First-principles data

compound	case	method	remark	quadrupole coupling C_Q of ¹¹⁵In [MHz]	field-gradient asymmetry η
low-density amorphous InGaZnO₄ (4.75 g/cm³)	In atom (with a share of the trapped electrons; neighbours O at 2.12, 2.14, 2.16 and 2.33 Å; nearest metal In at 2.90 Å; 3.68 Å from the defect) at an O vacancy holding one H (charge -1; as H on metal; the missing O was bonded to 3 In; nearest metals In at 2.0 Å, In at 2.2 Å, In at 2.3 Å, Ga at 3.2 Å and Zn at 3.6 Å)	r2SCAN	such values missed their lab check, which had only other elements; a learned potential made the glass; it may ionize in a larger cell; metals trap two of the electrons, and in HSE06 such forms are almost never as stable as charge +1	119	0.58